| Formula | Symmetry | Case | Method | Remark | Electron effective mass [m_e] | experimental value |
|---|---|---|---|---|---|---|
| NaLiGeTeO6 | R3 | +2% biaxial strain in the (0001) plane | hybrid DFT (HSE06) | - | 0.46 | - |
| monoclinic Sr2GeO2Te2 | C2/m, #12 | - | DFT (r2SCAN) | - | 1.39 | - |
| ZnSiO3 | Amm2 | - | SOGGA | - | 0.41 | - |
| trigonal AlInPAs | P3m1, #156 | - | DFT (PBEsol) | - | 0.10 | - |
| rhombohedral Mg2Cd5Te7 | R3m, #160 | -1.6% [0001] uniaxial strain | DFT (PBEsol) | - | 0.08 | - |
| tetragonal ZnPbS2 | I-42d, #122 | - | DFT (PBEsol) | doubtful | 0.44 | - |
| monoclinic SnSr2S3 | C2/c, #15 | - | DFT (r2SCAN) | doubtful | 0.40 | - |
| gamma-tungstia | - | +3% [010]/[001] shear strain | hybrid DFT (HSE06) | - | 0.42 | unstrained WO3 (P21/c): electron mass = 0.9 m_e (298 K, approximate value) |